F₆RhSr (R3̄) (using the CaRhF₆ cell parameters) was studied in HSE06 (remark: doubtful: it relaxed to a cell whose proportions differ from the given one's by over 8%), where its net magnetic moment μ equals 0.1 Bohr magnetons per atom.
AgAuCuZn (F4̄3m) was studied in r²SCAN, where its EPC constant λ equals 0.372 and its mean free path le of conduction electrons at room temperature equals 14.89 nm.
Within mBEEF, ClIO₂Sc₂ (P4mm) is found to have a computed band-gap energy of 2.5 eV.
GeNb₂SiTi₂ (P4mm) was studied in MACE-MPA-0 (machine-learned potential), where its cell volume per atom equals 16 A^3/atom.
Within r²SCAN, Al₆InN₇ (R3m) (remark: without LO-TO splitting) is found to have an ω_max(Γ) of 886 cm⁻¹.
Mg₄S₂SeTe (Amm2) was studied in r2SCAN+SOC, where its E_f equals -1.4 eV/atom.
Within r2SCAN+D3(BJ), BiSb3Se6 (Pm) is found to have an electron band mass of 0.14 m₀.
Within TM, AlInPSb (Pm) is found to have a cell volume per atom of 27 A^3/atom.
AgF₄Mg (P2₁/c) was studied in HSE06, where its cell volume per atom equals 13 A^3/atom.
Within PBEsol, Al₂Ga₂PSb₃ (P3m1) is found to have a cell volume per atom of 26 A^3/atom.
Within PET-OMat-S (machine-learned potential), Au₂CaSiTe₄ (I4̄2m) is found to have a cell volume per atom of 33 A^3/atom.
LaTiAs (P4/nmm) was studied in HSEsol, where its bulk elastic modulus equals 80 GPa.